Relaxed structures from a DFT study of these cases:
- Ti on Al's site with added H near the interface of amorphous Al2O3 on amorphous InGaZnO4
- Ti on Al's site near the interface of amorphous Al2O3 on amorphous InGaZnO4

They can include metastable forms and reference structures, such as a clean host or a free molecule. Learned potentials proposed many of the starting structures, and made any amorphous part.

A periodic cell (Al51Ga20In20O158TiZn20, net moment 1 μB), relaxed in HSE06:
270
Lattice="11 0 0 0 11 0 0 0 25.6374" pbc="T T T"
O 7.56 9.46 0.22
O 0.244 9.909 0.235
Ga 8.288 3.754 0.298
In 2.57 3.954 0.489
Zn 6.895 0.225 0.638
Zn 3.521 0.548 0.667
O 5.688 7.2 0.654
In 9.391 9.067 1.042
Ga 5.675 5.314 1.061
O 8.97 5.324 1.08
In 10.94 6.131 1.139
In 3.563 7.519 1.061
O 1.373 7.71 1.114
O 5.829 3.223 1.169
O 3.823 5.399 1.285
O 3.05 2.21 1.639
O 9.068 2.682 1.608
Zn 10.978 2.889 1.613
O 3.329 9.816 1.59
O 0.381 0.96 1.725
Zn 1.45 9.64 1.817
O 0.91 4.476 2.185
O 5.82 0.283 2.328
O 9.661 7.53 2.517
O 8.808 10.556 2.482
Ga 5.813 2.104 2.559
O 6.374 5.564 2.851
Zn 8.44 5.799 2.934
Ga 10.373 0.281 3.083
O 4.283 7.703 3.07
Ga 2.853 2.012 3.436
Zn 8.853 2.855 3.514
O 0.418 9.72 3.497
In 4.266 9.875 3.468
O 1.079 6.712 3.717
O 7.161 2.056 3.82
O 4.608 2.66 3.878
Ga 10.755 7.968 3.945
Zn 5.004 4.666 3.975
Ga 1.359 4.871 3.967
In 7.381 10.898 4.116
O 2.91 0.346 4.152
O 9.317 4.542 4.258
Zn 2.893 7.112 4.282
In 6.013 7.324 4.268
O 1.651 3.007 4.356
O 6.026 9.379 4.404
O 10.122 1.448 4.482
O 3.223 5.173 4.569
O 7.898 6.896 4.978
O 2.984 8.825 5.144
Zn 1.612 10.161 5.051
Ga 5.738 2.398 5.487
O 6.187 4.207 5.524
O 8.755 10.06 5.481
Zn 0.156 2.944 5.66
O 10.634 8.104 5.74
O 6.592 0.863 5.934
O 0.875 4.905 5.902
In 8.263 5.013 5.946
O 5.068 6.835 6.113
In 2.815 4.035 6.374
In 9.79 0.518 6.467
In 8.658 8.218 6.54
O 4.177 2.326 6.581
Zn 0.29 6.544 6.731
O 0.821 10.714 6.746
In 3.891 8.291 6.945
O 9.781 2.586 7.04
Zn 2.8 0.921 7.109
O 1.54 2.513 7.171
O 4.184 10.382 7.319
Zn 5.662 5.391 7.361
O 9.388 6.314 7.357
O 1.744 7.697 7.628
In 6.399 10.803 7.662
O 7.467 4.428 7.777
O 7.093 8.803 7.798
O 4.02 4.495 8.009
Ga 0.831 9.304 7.966
O 8.473 0.419 8.131
In 8.126 2.561 8.481
Ga 4.457 2.707 8.536
O 6.126 1.884 8.639
O 10.167 9.059 8.741
In 0.268 3.016 8.767
Zn 8.552 5.565 9.021
O 4.251 8.305 9.029
O 3.387 1.163 9.112
Ga 3.933 10.191 9.228
O 5.992 6.098 9.258
O 2.016 9.771 9.373
O 0.012 1.129 9.584
O 9.474 3.826 9.617
Zn 2.282 7.581 9.586
In 6.373 8.126 9.651
O 5.764 10.363 9.78
In 9.427 10.906 9.948
O 1.664 3.891 10.008
Zn 1.727 0.542 10.121
Ga 4.742 5.284 10.32
O 8.373 7.077 10.308
Ga 10.033 7.942 10.316
O 4.56 3.425 10.353
O 0.511 6.902 10.393
Zn 6.193 1.243 10.523
O 8.15 1.501 10.563
O 3.261 6.409 10.742
Ga 2.92 3.051 11.153
O 9.86 9.466 11.386
In 9.183 2.915 11.636
In 1.192 5.296 11.571
O 2.266 1.442 11.709
O 3.533 9.37 11.773
Ga 4.325 7.472 11.949
O 6.037 8.395 11.936
O 5.433 5.86 12.009
Zn 7.489 6.239 12.046
O 5.348 1.083 12.2
O 10.968 3.517 12.325
Zn 5.238 10.202 12.311
O 8.033 4.433 12.383
O 2.804 4.253 12.512
O 10.249 0.843 12.76
Ga 0.98 1.497 12.984
Ga 10.607 9.932 13.067
O 0.764 8.412 13.261
Ga 2.5 9.168 13.291
Zn 4.351 4.845 13.446
O 0.478 5.673 13.517
O 3.416 7.424 13.509
O 8.085 7.223 13.634
Ga 5.929 1.861 13.706
O 7.814 2.113 13.837
O 1.41 10.771 13.822
O 5.768 3.635 13.867
Ga 6.733 8.339 13.936
Al 7.602 3.95 14.034
Al 0.022 4.075 14.115
O 6.269 10.097 14.135
O 0.949 2.578 14.38
Al 0.704 7.095 14.455
O 9.501 9.995 14.523
O 9.36 4.07 14.836
In 9.263 1.052 14.887
O 3.095 9.296 15.101
O 7.145 5.231 15.193
O 4.053 5.657 15.331
Al 3.647 7.521 15.337
O 5.292 1.385 15.414
O 5.659 7.568 15.353
Ti 8.672 6.378 15.526
O 10.312 7.37 15.45
O 1.959 6.789 15.61
Al 1.87 10.449 15.635
Al 6.167 10.872 15.733
O 3.017 3.397 15.874
Al 9.784 8.986 15.942
O 0.625 4.324 16.035
Al 5.655 5.694 16.02
Al 1.355 2.557 16.117
Al 2.396 5.073 16.064
O 8.155 8.307 16.246
O 7.798 0.289 16.282
O 2.148 1.001 16.303
O 10.444 1.958 16.406
Al 4.535 2.726 16.445
O 0.389 9.721 16.37
Al 9.732 3.64 16.679
O 5.59 4.084 16.931
O 5.508 9.712 16.854
Al 6.555 8.2 16.976
O 8.006 2.837 17.207
O 8.887 5.174 17.223
O 3.846 7.659 17.289
O 6.546 6.39 17.462
Al 7.236 4.389 17.58
O 2.669 10.161 17.697
Al 7.851 1.196 17.801
O 2.43 5.244 17.834
Al 4.128 9.294 17.848
O 4.214 1.861 17.936
O 1.474 2.594 18.06
Al 0.904 9.597 18.085
Al 2.56 1.029 18.153
Al 2.652 6.888 18.357
O 10.285 3.534 18.497
O 1.303 7.962 18.561
O 10.152 9.125 18.625
O 6.446 0.561 18.665
Al 10.847 1.829 18.71
Al 1.1 4.329 18.657
O 6.766 8.51 18.745
O 0.826 0.231 18.837
O 9.288 0.863 18.771
O 0.08 5.765 18.947
Al 9.399 5.071 19.199
Al 7.178 6.781 19.179
O 7.423 4.739 19.336
Al 10.631 7.462 19.305
O 8.903 6.843 19.402
Al 5.055 1.506 19.482
O 4.518 9.339 19.626
Al 9.44 10.345 19.676
Al 6.35 9.977 19.792
O 3.259 0.882 19.919
O 3.423 6.744 19.943
O 1.868 4.242 20.34
O 5.917 6.395 20.381
O 0.425 1.932 20.472
O 5.93 2.797 20.465
O 7.951 10.231 20.527
Al 0.96 0.209 20.727
Al 4.818 7.771 20.738
Al 6.13 4.622 20.776
O 5.509 0.35 20.884
O 9.735 4.696 20.938
O 2.026 9.748 20.858
O 0.064 7.494 21.029
Al 3.717 10.46 20.953
Al 2.926 5.482 21.061
O 10.409 10.416 21.1
Al 1.292 3.013 21.484
O 6.172 8.797 21.454
O 4.347 4.583 21.65
Al 6.561 1.659 21.812
Al 0.017 5.784 21.79
Al 1.624 8.171 21.776
O 3.59 8.245 22.005
O 1.791 6.286 22.143
Al 7.561 9.629 22.135
O 8.227 2.343 22.246
O 7.154 4.848 22.304
Al 8.838 4.195 22.38
O 0.98 0.475 22.541
O 2.672 2.462 22.516
O 0.424 3.989 22.631
O 3.831 10.926 22.765
Al 4.126 3.372 22.918
Al 10.582 10.251 22.873
O 6.957 0.111 23.006
O 9.03 9.083 22.985
O 5.581 2.389 23.132
O 9.759 5.936 23.083
Al 2.445 0.858 23.311
O 0.737 8.866 23.279
O 5.015 6.461 23.629
Al 4.128 7.924 23.63
Al 6.56 5.762 23.705
Al 9.263 7.466 23.745
Al 5.32 10.84 23.726
Al 8.674 1.726 23.859
O 9.966 0.533 24.181
O 9.291 3.54 24.193
O 7.566 7.165 24.182
O 5.345 9.137 24.244
Al 0.078 3.929 24.317
O 4.047 3.481 24.686
O 2.812 8.06 24.764
O 2.116 0.533 24.968
Al 5.696 2.644 25.019
Al 1.022 8.399 25.006
O 6.68 4.619 25.104
O 5.172 0.811 25.221
O 7.482 1.957 25.175
O 0.985 5.122 25.218
O 10.249 7.66 25.217
Al 6.538 8.216 25.181
O 0.547 2.567 25.328
Al 0.409 0.742 25.491

A periodic cell (Al51Ga20In20O158TiZn20, charge -1), relaxed in HSE06:
270
Lattice="11 0 0 0 11 0 0 0 25.6374" pbc="T T T"
O 7.571 9.48 0.179
O 0.251 9.918 0.197
Ga 8.278 3.78 0.298
In 2.557 3.958 0.492
O 5.662 7.199 0.582
Zn 6.935 0.248 0.666
Zn 3.531 0.555 0.662
Ga 5.663 5.319 1.047
In 9.396 9.083 1.033
O 5.827 3.236 1.141
O 8.956 5.355 1.053
In 10.941 6.14 1.148
In 3.547 7.533 1.055
O 1.368 7.724 1.084
O 3.813 5.413 1.246
O 3.049 2.214 1.627
O 9.064 2.701 1.584
Zn 10.974 2.889 1.622
O 3.319 9.82 1.564
O 0.368 0.957 1.704
Zn 1.44 9.653 1.812
O 0.925 4.478 2.151
O 5.796 0.309 2.295
O 8.783 10.596 2.421
Ga 5.786 2.129 2.548
O 9.663 7.546 2.489
O 6.356 5.567 2.816
Zn 8.425 5.823 2.932
Ga 10.351 0.287 3.075
O 4.26 7.707 3.052
Ga 2.83 2.025 3.433
Zn 8.851 2.864 3.508
O 0.4 9.728 3.48
In 4.237 9.882 3.465
O 1.063 6.711 3.668
O 7.144 2.085 3.791
O 4.584 2.68 3.867
Ga 10.746 7.97 3.937
Zn 4.986 4.691 3.973
Ga 1.335 4.871 3.964
O 2.882 0.354 4.139
In 7.36 10.926 4.098
O 9.338 4.559 4.222
O 1.598 3.009 4.318
Zn 2.871 7.116 4.279
In 5.996 7.335 4.262
O 6.014 9.392 4.365
O 10.096 1.464 4.46
O 3.201 5.18 4.572
O 7.901 6.886 4.917
O 2.964 8.833 5.136
Zn 1.584 10.171 5.063
O 8.747 10.071 5.429
Ga 5.716 2.429 5.48
O 6.176 4.233 5.507
Zn 0.154 2.954 5.669
O 10.63 8.111 5.731
O 6.56 0.884 5.908
O 0.864 4.928 5.9
In 8.284 5.009 5.928
O 5.058 6.843 6.109
In 2.805 4.106 6.427
In 9.775 0.521 6.455
In 8.622 8.226 6.477
O 4.16 2.381 6.592
Zn 0.263 6.556 6.756
O 0.818 10.729 6.776
In 3.868 8.296 6.945
O 9.779 2.601 7.047
Zn 2.779 0.942 7.095
O 1.54 2.553 7.186
Zn 5.681 5.395 7.328
O 4.187 10.397 7.336
O 9.352 6.346 7.357
In 6.381 10.833 7.649
O 1.721 7.697 7.658
O 7.456 4.425 7.759
O 7.069 8.838 7.759
Ga 0.81 9.309 7.995
O 8.455 0.43 8.136
O 4.043 4.531 8.088
In 8.111 2.565 8.466
Ga 4.439 2.701 8.547
O 6.1 1.863 8.647
In 0.248 3.037 8.772
O 10.172 9.078 8.845
Zn 8.509 5.599 9.01
O 4.24 8.3 9.039
O 3.347 1.186 9.111
Ga 3.908 10.198 9.23
O 6.037 6.101 9.257
O 2.008 9.786 9.401
O 9.449 3.873 9.622
Zn 2.276 7.59 9.606
In 6.383 8.14 9.597
O 10.935 1.212 9.746
O 5.696 10.355 9.91
O 1.651 3.898 10.046
In 9.382 10.886 9.977
Zn 1.678 0.565 10.099
Ga 4.722 5.271 10.227
O 4.56 3.408 10.389
O 8.374 7.066 10.399
Ga 10.034 7.955 10.403
Zn 6.165 1.288 10.549
O 0.534 6.935 10.498
O 8.116 1.521 10.594
O 3.259 6.372 10.742
Ga 2.907 3.032 11.165
O 9.844 9.464 11.503
In 9.196 2.96 11.566
In 1.213 5.302 11.604
O 2.254 1.419 11.719
O 3.514 9.277 11.79
O 5.443 5.831 11.984
Zn 7.473 6.203 12.037
Ga 4.314 7.428 11.953
O 6.033 8.363 12.07
O 5.269 1.102 12.223
Zn 5.214 10.211 12.17
O 10.998 3.412 12.349
O 8.096 4.446 12.47
O 2.779 4.217 12.562
O 10.206 0.799 12.925
Ga 0.933 1.496 12.953
Ga 10.568 9.896 13.192
Ga 2.468 9.091 13.291
Zn 4.369 4.818 13.389
O 0.717 8.359 13.393
O 3.388 7.345 13.518
O 0.397 5.619 13.568
Ga 5.881 1.857 13.718
O 8.077 7.204 13.845
O 1.435 10.73 13.796
O 7.738 2.042 13.876
Ga 6.659 8.366 13.877
O 5.779 3.653 13.955
Al 7.651 3.866 14.073
Al 0.031 3.979 14.113
O 6.314 10.125 14.155
O 0.981 2.508 14.417
Al 0.632 7.024 14.538
O 9.551 9.952 14.738
O 9.398 3.77 14.84
In 9.269 1.067 14.92
O 3.139 9.265 15.093
O 7.25 5.216 15.211
O 4.053 5.649 15.348
Al 3.627 7.492 15.332
O 5.686 7.54 15.346
O 5.274 1.377 15.442
Ti 8.516 6.597 15.645
O 1.938 6.761 15.65
O 10.242 7.298 15.605
Al 1.924 10.457 15.553
Al 6.189 10.888 15.734
O 3.035 3.384 15.891
Al 5.675 5.638 15.957
Al 1.393 2.518 16.137
O 0.633 4.285 16.056
Al 2.408 5.046 16.075
Al 9.879 9.005 16.208
O 7.803 0.298 16.319
O 2.206 0.968 16.319
O 8.161 8.271 16.389
O 0.554 9.647 16.362
O 10.513 1.901 16.532
Al 4.554 2.719 16.453
Al 9.795 3.626 16.661
O 5.514 9.717 16.846
O 5.632 4.076 16.909
Al 6.462 8.185 16.983
O 8.933 5.223 17.093
O 8.052 2.847 17.219
O 3.888 7.659 17.304
O 6.618 6.371 17.388
Al 7.286 4.4 17.524
Al 7.847 1.21 17.821
O 2.459 5.236 17.845
O 2.748 10.185 17.781
Al 4.171 9.294 17.88
O 4.24 1.893 17.964
O 1.514 2.591 18.069
Al 1.031 9.609 18.069
Al 2.604 1.038 18.172
Al 2.683 6.878 18.365
O 10.128 9.12 18.411
O 10.295 3.556 18.485
Al 10.845 1.817 18.616
O 1.332 7.967 18.569
O 6.446 0.549 18.668
Al 1.119 4.319 18.651
O 6.72 8.47 18.735
O 0.822 0.218 18.808
O 9.283 0.858 18.774
O 0.098 5.768 18.898
Al 9.431 5.073 19.206
Al 7.2 6.759 19.161
O 7.48 4.764 19.279
O 8.93 6.861 19.343
Al 10.664 7.453 19.254
Al 5.074 1.502 19.5
O 4.542 9.332 19.648
Al 9.463 10.318 19.607
Al 6.356 9.963 19.802
O 3.279 0.885 19.938
O 3.443 6.738 19.953
O 1.853 4.254 20.34
O 5.93 6.37 20.343
O 0.42 1.934 20.424
O 5.976 2.8 20.445
O 7.984 10.167 20.479
Al 0.962 0.218 20.69
Al 6.136 4.611 20.775
Al 4.844 7.755 20.755
O 2.026 9.751 20.817
O 5.538 0.346 20.886
O 9.75 4.715 20.927
O 0.079 7.497 20.979
Al 3.717 10.44 20.964
O 10.435 10.362 21.032
Al 2.93 5.475 21.064
O 6.204 8.775 21.442
Al 1.268 3.006 21.468
O 4.35 4.556 21.619
Al 6.586 1.661 21.815
Al 0.029 5.797 21.789
Al 1.63 8.187 21.756
O 3.598 8.293 21.984
O 1.799 6.304 22.131
Al 7.582 9.627 22.118
O 8.245 2.353 22.233
O 7.168 4.859 22.279
Al 8.855 4.214 22.382
O 0.979 0.48 22.495
O 2.658 2.468 22.493
O 0.416 3.998 22.619
Al 10.588 10.252 22.838
O 3.834 10.941 22.753
Al 4.119 3.362 22.908
O 6.969 0.109 22.977
O 9.049 9.088 22.956
O 5.583 2.39 23.108
O 9.754 5.96 23.052
O 0.747 8.875 23.246
Al 2.437 0.864 23.293
O 5.014 6.474 23.5
Al 4.13 7.938 23.613
Al 6.553 5.777 23.681
Al 9.259 7.477 23.741
Al 5.33 10.856 23.718
Al 8.696 1.751 23.856
O 9.977 0.543 24.138
O 7.557 7.184 24.15
O 9.295 3.564 24.173
O 5.349 9.147 24.213
Al 0.083 3.936 24.316
O 4.04 3.482 24.665
O 2.81 8.059 24.732
O 2.119 0.546 24.945
Al 5.696 2.65 25.008
Al 1.021 8.406 24.988
O 7.487 1.97 25.149
O 6.668 4.63 25.066
O 5.178 0.824 25.201
O 0.98 5.139 25.195
O 10.252 7.673 25.191
Al 6.543 8.241 25.165
O 0.541 2.569 25.311
Al 0.414 0.746 25.485

A periodic cell (Al52Ga20In20O158Zn20), relaxed in r2SCAN:
270
Lattice="11 0 0 0 11 0 0 0 25.6374" pbc="T T T"
O 7.562 9.482 0.226
Ga 8.287 3.761 0.315
O 0.269 9.926 0.257
In 2.562 3.95 0.498
Zn 6.92 0.252 0.655
Zn 3.532 0.542 0.672
O 5.703 7.196 0.674
Ga 5.685 5.307 1.077
O 8.96 5.334 1.107
In 3.568 7.513 1.076
O 1.38 7.723 1.137
In 9.401 9.086 1.054
O 5.843 3.229 1.175
In 10.941 6.146 1.167
O 3.83 5.388 1.315
O 3.08 2.202 1.645
O 9.072 2.668 1.609
Zn 10.976 2.902 1.643
O 3.341 9.815 1.595
O 0.406 0.981 1.749
Zn 1.464 9.638 1.85
O 0.924 4.477 2.191
O 5.832 0.281 2.347
O 9.653 7.544 2.545
O 8.811 10.591 2.474
Ga 5.806 2.113 2.57
O 6.389 5.547 2.869
Zn 8.451 5.811 2.972
Ga 10.384 0.294 3.097
O 4.287 7.695 3.091
Ga 2.848 2.013 3.441
Zn 8.857 2.871 3.512
O 0.419 9.726 3.52
In 4.277 9.872 3.487
O 1.063 6.713 3.73
O 7.164 2.083 3.829
O 4.602 2.671 3.893
Zn 4.995 4.679 3.984
Ga 1.342 4.869 3.985
Ga 10.744 7.978 3.983
In 7.386 10.903 4.12
O 2.912 0.35 4.169
O 9.368 4.539 4.267
Zn 2.882 7.114 4.294
In 6.032 7.308 4.284
O 1.641 3.002 4.367
O 6.035 9.371 4.45
O 10.115 1.46 4.496
O 3.215 5.179 4.581
O 7.934 6.875 4.989
Zn 1.618 10.175 5.07
O 2.979 8.826 5.155
Ga 5.742 2.404 5.495
O 6.188 4.216 5.538
O 8.777 10.037 5.466
Zn 0.148 2.934 5.668
O 10.66 8.104 5.788
O 6.596 0.862 5.936
O 0.864 4.893 5.925
In 8.297 4.978 5.975
O 5.075 6.812 6.127
In 2.813 4.034 6.396
In 9.786 0.518 6.473
O 4.171 2.317 6.592
In 8.67 8.213 6.581
Zn 0.289 6.52 6.766
O 0.826 10.713 6.763
O 9.76 2.606 7.045
In 3.896 8.274 6.96
Zn 2.781 0.903 7.123
O 1.53 2.494 7.182
Zn 5.679 5.374 7.358
O 9.394 6.29 7.402
O 4.164 10.371 7.35
O 1.753 7.664 7.633
In 6.37 10.793 7.667
O 7.458 4.407 7.803
O 7.066 8.786 7.8
Ga 0.815 9.268 7.949
O 4.031 4.497 8.047
O 8.459 0.393 8.127
In 8.114 2.538 8.511
Ga 4.448 2.69 8.543
O 6.107 1.849 8.638
O 10.142 9.02 8.725
In 0.254 3.023 8.785
O 3.372 1.152 9.132
Zn 8.523 5.54 9.065
O 4.24 8.278 9.063
O 6.012 6.087 9.254
Ga 3.909 10.165 9.277
O 1.983 9.743 9.376
O 10.974 1.121 9.591
Zn 2.282 7.556 9.587
O 9.459 3.814 9.663
In 6.383 8.119 9.675
O 5.751 10.346 9.816
O 1.705 3.864 10.004
In 9.395 10.874 9.956
Zn 1.691 0.521 10.1
Ga 4.75 5.261 10.296
O 8.365 7.065 10.342
Ga 10.037 7.913 10.32
O 4.596 3.396 10.372
O 0.517 6.875 10.379
Zn 6.145 1.239 10.537
O 8.099 1.471 10.561
O 3.249 6.362 10.745
Ga 2.95 2.996 11.16
O 9.852 9.436 11.393
In 1.224 5.267 11.562
O 2.264 1.391 11.693
In 9.157 2.839 11.689
O 3.515 9.351 11.734
Ga 4.327 7.456 11.931
O 5.451 5.854 11.998
O 6.034 8.405 11.97
Zn 7.524 6.242 12.096
O 5.244 1.115 12.193
O 0.017 3.404 12.3
Zn 5.192 10.222 12.326
O 8.088 4.448 12.409
O 2.811 4.191 12.539
O 10.178 0.832 12.734
Ga 0.914 1.52 12.899
Ga 10.573 9.917 13.086
Ga 2.447 9.124 13.245
O 0.708 8.359 13.273
Zn 4.352 4.853 13.429
O 0.415 5.611 13.484
O 3.389 7.398 13.473
Ga 5.893 1.895 13.678
O 7.769 2.078 13.749
O 8.127 7.256 13.693
O 1.353 10.741 13.757
O 5.791 3.683 13.922
Ga 6.722 8.354 13.89
Al 7.638 3.946 14.053
Al 0.029 3.995 14.096
O 6.264 10.116 14.111
O 0.914 2.475 14.394
Al 0.614 7.029 14.453
O 9.487 10.002 14.564
O 9.378 3.779 14.793
In 9.27 1.113 14.892
O 3.083 9.3 15.05
O 7.262 5.339 15.153
O 4.053 5.67 15.31
Al 3.62 7.526 15.307
O 5.649 7.579 15.313
O 5.271 1.396 15.388
Al 8.584 6.529 15.549
O 10.216 7.271 15.456
O 1.927 6.779 15.566
Al 1.844 10.454 15.557
Al 6.162 10.894 15.708
O 3.015 3.398 15.84
Al 5.689 5.704 15.937
O 0.616 4.309 15.977
Al 2.391 5.072 16.033
Al 9.787 8.94 15.952
Al 1.368 2.536 16.112
O 7.787 0.326 16.267
O 2.16 0.977 16.285
O 8.138 8.22 16.26
O 0.417 9.664 16.334
Al 4.546 2.747 16.414
O 10.484 1.935 16.514
Al 9.759 3.677 16.645
O 5.638 4.093 16.842
O 5.503 9.724 16.829
O 8.906 5.276 17.042
Al 6.515 8.197 16.961
O 8.035 2.881 17.19
O 3.833 7.678 17.262
O 6.508 6.391 17.447
Al 7.274 4.454 17.511
O 2.684 10.175 17.727
Al 7.843 1.236 17.788
O 2.423 5.255 17.806
Al 4.133 9.306 17.845
O 4.223 1.899 17.918
O 1.496 2.616 18.043
Al 2.571 1.039 18.141
Al 0.924 9.61 18.059
Al 2.657 6.894 18.347
O 10.282 3.589 18.467
O 6.44 0.577 18.646
Al 10.828 1.842 18.615
O 1.31 7.977 18.559
O 10.148 9.143 18.587
Al 1.117 4.338 18.668
O 6.763 8.524 18.726
O 0.816 0.245 18.805
O 9.264 0.888 18.775
O 0.103 5.784 18.974
Al 9.421 5.091 19.223
Al 7.186 6.794 19.154
O 7.474 4.767 19.282
Al 10.643 7.487 19.299
O 8.916 6.864 19.379
Al 5.063 1.535 19.468
O 4.529 9.349 19.626
Al 9.438 10.363 19.658
Al 6.354 9.995 19.778
O 3.267 0.911 19.91
O 3.435 6.748 19.931
O 1.886 4.245 20.34
O 0.414 1.96 20.426
O 5.961 2.818 20.45
O 5.934 6.401 20.363
O 7.953 10.232 20.52
Al 0.952 0.24 20.698
Al 4.826 7.777 20.736
Al 6.149 4.635 20.763
O 5.516 0.369 20.874
O 9.743 4.713 20.949
O 2.03 9.776 20.851
Al 3.722 10.486 20.944
O 0.063 7.526 21.032
Al 2.936 5.49 21.059
O 10.412 10.426 21.084
Al 1.285 3.011 21.476
O 6.177 8.794 21.462
O 4.365 4.597 21.642
Al 6.571 1.667 21.812
Al 0.024 5.807 21.797
Al 1.632 8.197 21.775
O 3.591 8.247 22.005
O 1.796 6.299 22.139
Al 7.568 9.632 22.133
O 8.243 2.348 22.254
O 7.17 4.862 22.296
Al 8.851 4.197 22.391
O 0.98 0.515 22.52
O 2.683 2.477 22.506
O 0.426 3.99 22.637
O 3.839 10.935 22.764
Al 4.132 3.392 22.918
Al 10.592 10.273 22.863
O 6.955 0.113 23.006
O 9.041 9.098 22.989
O 5.594 2.411 23.128
O 9.771 5.952 23.097
Al 2.451 0.874 23.304
O 0.755 8.898 23.285
O 5.012 6.45 23.631
Al 4.127 7.918 23.633
Al 6.567 5.767 23.704
Al 5.323 10.834 23.739
Al 9.266 7.481 23.757
Al 8.691 1.734 23.872
O 9.987 0.545 24.196
O 9.3 3.55 24.209
O 7.568 7.174 24.192
Al 0.089 3.95 24.328
O 5.341 9.131 24.259
O 4.05 3.49 24.69
O 2.813 8.056 24.769
O 2.13 0.545 24.965
Al 5.7 2.653 25.018
Al 1.031 8.414 25.015
O 6.687 4.617 25.098
O 5.179 0.818 25.229
O 7.489 1.958 25.181
O 0.986 5.16 25.22
O 10.255 7.677 25.228
Al 6.543 8.225 25.201
O 0.573 2.592 25.351
Al 0.429 0.757 25.511
